DFT-PBEsol predicts that the (100) surface of SrRuO3 (Pnma) (11.0 Å film) has a density of states within about 0.2 eV of the Fermi energy of 0.959 states/eV per atom. DFT-PBEsol predicts that the (11-20) face of iron palladium (R-3m) (t_film = 8.0 Å) has a density of states within about 0.2 eV of the Fermi energy of 0.843 states/eV per atom and a spin polarisation of the electronic states near the Fermi level of -67.10 %. DFT-r2SCAN gives TaNbN (P3m1) a density of states within about 0.2 eV of the Fermi energy of 0.369 states/eV per atom and an average electron speed at the Fermi level of 6.687 10⁵ m/s. vdW-DF-C09 predicts that the (010) face of CoReP (Pnma) (t_film = 3.8 Å) has a density of states within about 0.2 eV of the Fermi energy of 1.012 states/eV per atom. DFT-PBEsol predicts that AgGaO2 (P3m1) (remark: doubtful) has a density of states within about 0.2 eV of the Fermi energy of 0.183 states/eV per atom. DFT-PBEsol gives ZnMn (Pm-3m) a density of states within about 0.2 eV of the Fermi energy of 0.517 states/eV per atom, an average electron speed at the Fermi level of 3.066 10⁵ m/s and a largest on-site spin moment of 2.766 μB. Experiment gives Mn0.50Zn0.50 (alloy, β1, CsCl type, Pm-3m) an ordered moment of 3.4 μB (for Mn, canted, total Mn moment, neutron diffraction). DFT-PBEsol predicts that the (11-20) face of alpha-titanium (P6_3/mmc) (t_film = 5.8 Å) (remark: doubtful) has a density of states within about 0.2 eV of the Fermi energy of 1.219 states/eV per atom. DFT-PBEsol predicts that D03 W3Ta has a density of states within about 0.2 eV of the Fermi energy of 0.388 states/eV per atom and an average electron speed at the Fermi level of 7.772 10⁵ m/s.